First-principles data

Si (Fd-3m), in compression along [110], other stresses relaxed by HSE06 on r²SCAN geometries (remark: on a coarse k-mesh that may miss the band edges) => band-gap energy at the highest point of the r2SCAN stress–strain curve 0.00 eV